Formula, System, Theory, Remark, Result
H-passivated Si(110) (initially one H per top-layer Si) with HCl added at a coverage of 2.4 nm⁻², "recoil ejection of Cl from the surface, PKA: Cl with 1 Cl–Si bond to the surface, depth from topmost atom: 1.01 Å, E_PKA = 9.322 eV, direction: outward normal, cell: 1.25 nm², temperature: 0 K, one trajectory", r²SCAN molecular dynamics, -, magnetic moment from the spin density inside the Cl's atomic spheres at a simulation time of 7.6 fs 0.00 Bohr magnetons; magnetic moment from the spin density inside the Cl's atomic spheres at a simulation time of 15.4 fs 0.00 Bohr magnetons; magnetic moment from the spin density inside the Cl's atomic spheres at a simulation time of 22.2 fs 0.00 Bohr magnetons; magnetic moment from the spin density inside the Cl's atomic spheres at a simulation time of 30.88 fs 0.00 Bohr magnetons; magnetic moment from the spin density inside the Cl's atomic spheres at a simulation time of 40.28 fs 0.00 Bohr magnetons; magnetic moment from the spin density inside the Cl's atomic spheres at a simulation time of 50.56 fs 0.00 Bohr magnetons
"rearranged form of amorphous Si3N4 with NH2 and NH, then modified (added HCl: 0.9 per nm²)", "recoil ejection of Cl from the surface, kick along the outward normal to the Cl atom, which has 1 Cl-Si bond to the surface and lies 0.42 Å below the highest atom, 1.16 nm² cell at 0 K, one trajectory after a recoil of 6.127 eV", r²SCAN molecular dynamics, the fragment may still share charge with the slab where its flight was stopped; a learned potential made the glass, magnetic moment from the spin density inside the Cl's atomic spheres at a simulation time of 10.3 fs 0.00 Bohr magnetons; magnetic moment from the spin density inside the Cl's atomic spheres at a simulation time of 19.3 fs 0.00 Bohr magnetons; magnetic moment from the spin density inside the Cl's atomic spheres at a simulation time of 31.3 fs 0.00 Bohr magnetons; magnetic moment from the spin density inside the Cl's atomic spheres at a simulation time of 44.8 fs 0.00 Bohr magnetons; magnetic moment from the spin density inside the Cl's atomic spheres at a simulation time of 59.8 fs 0.25 Bohr magnetons
initially bare amorphous HfO₂ surface with O replaced by 2 Cl (0.8 per nm²), "recoil ejection of Cl from the surface, outward normal impulse on the chlorine atom, bound to the surface via 2 hafnium neighbors and recessed 0.44 Å from the highest atom, recoil energy 7.342 eV, one trajectory in a 1.19 nm² cell at 0 K", r²SCAN molecular dynamics, the fragment may still share charge with the slab where its flight was stopped; a learned potential made the glass, magnetic moment from the spin density inside the Cl's atomic spheres at a simulation time of 8.53 fs 0.00 Bohr magnetons; magnetic moment from the spin density inside the Cl's atomic spheres at a simulation time of 17.82 fs 0.00 Bohr magnetons; magnetic moment from the spin density inside the Cl's atomic spheres at a simulation time of 26.27 fs 0.00 Bohr magnetons; magnetic moment from the spin density inside the Cl's atomic spheres at a simulation time of 37.38 fs 0.00 Bohr magnetons; magnetic moment from the spin density inside the Cl's atomic spheres at a simulation time of 49.59 fs 0.00 Bohr magnetons; magnetic moment from the spin density inside the Cl's atomic spheres at a simulation time of 62.9 fs 0.00 Bohr magnetons